We ran MACE-MPA-0 (machine-learned potential) on Al2PAs in R3m and found that its formation energy is -0.55 eV per atom.
When Cd2ZnSeSTe in Pmn2_1 (superlattice with a 2 + 2 repeat) is calculated with SevenNet-0 (machine-learned potential), the formation energy is -0.58 eV per atom.
When the Co-Ni-Pt-Cu compound Co2NiPtCu4 in P4mm (superlattice with a 1 + 1 repeat) is calculated with PET-OMat-S (machine-learned potential), the formation energy is 0.03 eV per atom.
We ran PBEsol on Hf2Zr2CN3 in C2/m (superlattice with a 2 + 2 repeat) and found that its formation energy is -1.76 eV per atom.
We ran PBE+D3(BJ) on smithsonite (zinc(II) carbonate) (remark: doubtful: it includes the strain energy of another functional's geometry) and found that its formation energy is -1.42 eV per atom. In experiments on it, the formation enthalpy is -193.1 kcal/mol (291 K, precipitated solid).
When EuCd2SbAs in P-3m1 (2 + 2 superlattice) is calculated with MACE-MPA-0 (machine-learned potential), the formation energy is -0.56 eV per atom.
When Mg6O4SeS in P-3m1 (superlattice with a 1 + 1 repeat) is calculated with SevenNet-l3i5 (machine-learned potential), the formation energy is -1.96 eV per atom.
When TaNb3BiAsP2 in Pmm2 (superlattice with a 1 + 1 repeat) is calculated with rSCAN (remark: doubtful: it includes the strain energy of another functional's geometry), the formation energy is -0.55 eV per atom.
When TiMo2RuCN in Pmm2 (2 + 2 superlattice) is calculated with r2SCAN, the formation energy is -0.39 eV per atom.
When a two-dimensional (2D) nanosheet of Cd2PCl is calculated with PBE+D3(BJ), the formation energy is -0.26 eV per atom.
We ran PBE+D3(BJ) on Janus SnSSe in P3m1 and found that its formation energy is -0.45 eV per atom.
We ran r2SCAN on MgGeAsP in P-4 (superlattice with a 2 + 2 repeat) and found that its formation energy is -0.38 eV per atom.
When MoN in P63/mmc is calculated with PBEsol, the formation energy is -0.63 eV per atom. As measured, MoN (phase not stated) has a formation enthalpy of -70 kJ/mol.
When Cd2SiGeN4 in P3m1 (superlattice with a 1 + 1 repeat) is calculated with MS2 (remark: doubtful: it includes the strain energy of another functional's geometry), the formation energy is 0.16 eV per atom.
When the chromium molybdenum nitride CrMoN2 in P3m1 (superlattice with a 4 + 4 repeat) is calculated with vdW-DF (remark: doubtful: it includes the strain energy of another functional's geometry), the formation energy is -0.53 eV per atom.
When the scandium gallium indium oxide ScGaIn2O6 in P-6m2 (superlattice with a 1 + 1 repeat) is calculated with PBE (remark: doubtful: it includes the strain energy of another functional's geometry), the formation energy is -2.07 eV per atom.
We ran PBE+D3(BJ) on NbWSe2S2 in P3m1 (superlattice with a 2 + 2 repeat) and found that its formation energy is -0.86 eV per atom.
When Pd2GeSi in Pmc2_1 is calculated with LDA (remark: doubtful: it includes the strain energy of another functional's geometry), the formation energy is -0.53 eV per atom.
We ran LAK on Zr3CN in R32 (remark: doubtful: it includes the strain energy of another functional's geometry) and found that its formation energy is -1.07 eV per atom.
We ran LDA on WMoSe2S2 in P-6m2 (superlattice with a 4 + 4 repeat) and found that its formation energy is -0.85 eV per atom.
We ran PBE on the mercury lead magnesium selenide HgPbMg2Se4 in P3m1 (superlattice with a 2 + 2 repeat) (remark: doubtful: it includes the strain energy of another functional's geometry) and found that its formation energy is -0.75 eV per atom.
We ran LDA on PdBrCl in P2/c (superlattice with a 2 + 2 repeat) and found that its formation energy is -0.60 eV per atom.
When the strontium barium hafnium oxide SrBaHf2O6 in P4/mmm is calculated with MS2 (remark: doubtful: it includes the strain energy of another functional's geometry), the formation energy is -3.55 eV per atom.
When PdNiSTe in P3m1 is calculated with PBEsol, the formation energy is -0.21 eV per atom.
When the titanium tantalum silicide TiTaSi4 in F222 is calculated with WC (remark: doubtful: it includes the strain energy of another functional's geometry), the formation energy is -0.58 eV per atom.
We ran PBE on Pb3CdSe4 in R-3m (remark: doubtful: it includes the strain energy of another functional's geometry) and found that its formation energy is -0.53 eV per atom.
When Ru2Ni2GeSi3 in Pm is calculated with MACE-MPA-0 (machine-learned potential), the formation energy is -0.49 eV per atom.
When the hafnium titanium zirconium nitride HfTiZr2N4 in P2/m (superlattice with a 2 + 2 repeat) is calculated with optB86b-vdW (remark: doubtful: it includes the strain energy of another functional's geometry), the formation energy is -1.95 eV per atom.
When HgZnSeS in R3m (4 + 4 superlattice) is calculated with PBEsol+D3, the formation energy is -0.42 eV per atom.
When Na2Mg2SbAs in Pccm (superlattice with a 2 + 2 repeat) is calculated with PET-MAD-S 1.6 (machine-learned potential), the formation energy is -0.72 eV per atom.
When Ge2STe in Pmc21 is calculated with LDA (remark: doubtful: it includes the strain energy of another functional's geometry), the formation energy is -0.12 eV per atom.
We ran LDA on a two-dimensional (2D) nanosheet of vanadium(IV) sulfide (remark: doubtful: it includes the strain energy of another functional's geometry) and found that its formation energy is -1.01 eV per atom.